Calculated properties

1. Y2AuAg3 (space group P4mm): PET-OMAD-S (machine-learned potential) average volume per atom 20.4 Å³/atom
2. TaIr(001) (space group Pmma), 4.8 Å film: PET-OMAD-S (machine-learned potential) specific surface energy 2.38 J/m²